DFT results

compound; symmetry; case; functional; result
orthorhombic ruthenium aluminum silicide Ru3Al2Si4; Cmcm; u: 7.2, j: 0.82, double counting: fixed, bands: pbesol, kelvin: 600; PBEsol+DMFT at 600 K with U = 7.2 eV, J = 0.82 eV and a fixed double counting; percentage of magnetic-ion-derived states at the poorer edge of the DMFT gap Eg, reported as 0 if Eg is zero or set by a wide band 0.00 %
tetragonal barium niobium oxide Ba3Nb2O7; I4/mmm; -; r2SCAN; formation energy from the elements -3.1 eV/atom